Simulation summary

compound & system & method & remark & thermochemical onset at 0 K [eV] \\
\hline
gas-phase dissociative electron attachment e⁻ + Zr(NMe2)2(OH)2 → Zr(NMe2)(OH)2⁻ + NMe2 & - & B2GP-PLYP-D3(BJ)//ωB97X-D3(BJ) & not checked against measurements & 3.48 \\
gas-phase DEA channel Y(SH)$_3$ + e⁻ → Y(SH)$_2$ + SH⁻ & - & B2GP-PLYP-D3(BJ)//ωB97X-D3(BJ) & not checked against measurements & 1.85 \\
gas-phase dissociative ionization e⁻ + MeNH2 → NHMe + H⁺ + 2 e⁻ & parent molecule: methylamine & CCSD(T)//ωB97X-D3(BJ) & - & 17.81 \\
the gas-phase dissociative ionization e⁻ + MoCl4(PMe3) → MoCl4 + PMe3⁺ + 2 e⁻ & - & r2SCAN-D4//ωB97X-D3(BJ) & not checked against measurements & 8.90 \\
gas-phase ion-pair formation e⁻ + ZrCl2(NEtMe) → ZrCl(NEtMe)⁺ (rearranged) + Cl⁻ + e⁻ & - & r2SCAN-D4//ωB97X-D3(BJ) & not checked against measurements & 7.66 \\
gas-phase electron-impact dissociative ionization ZrS + e⁻ → Zr⁺ + S + 2e⁻ & - & r2SCAN-D4//ωB97X-D3(BJ) & not checked against measurements; a ground state's spin is unsure; an atom's spin-orbit lowering may be too small & 12.21 \\
the gas-phase dissociative electron attachment e⁻ + HfBr(NMe2)3 → Hf(NMe2)3⁻ + Br & - & B2GP-PLYP-D3(BJ)//ωB97X-D3(BJ) & not checked against measurements & 4.91 \\
the gas-phase dissociative ionization e⁻ + TaF5(NMe3) → TaF4(NMe3) + F⁺ + 2 e⁻ & - & B2GP-PLYP-D3(BJ)//ωB97X-D3(BJ) & not checked against measurements & 23.67 \\